DFT results

When magnesium titanium oxide (Mg2Ti3O8) (#12) is calculated with r²SCAN + spin-orbit coupling, the VB spin splitting is 0.00 meV, the k-linear spin-splitting coefficient of the valence band is 0.00 eV Å, the CB spin splitting is 0.00 meV and the linear spin-splitting coefficient of the conduction band is 0.00 eV Å.
We ran r2SCAN on TiPt2Cu intermetallic (#139) and found that its average QTAIM atomic volume of Ti is 8.8 Å3, its average QTAIM atomic volume of Pt is 18.5 Å3 and its average QTAIM atomic volume of Cu is 11.1 Å3.